DFT results

Q: What does r2SCAN+rVV10 give for Al$_3$Ni$_2$Ca (space group P6/mmm)?
A: The field gradient Vzz at Ca is 2.60 10²¹ V/m², the asymmetry η of the gradient at Ca is 0.00, the frequency of ⁴³Ca's highest NQR line is 0.55 MHz and the quadrupole coupling of ⁴³Ca is 2.57 MHz.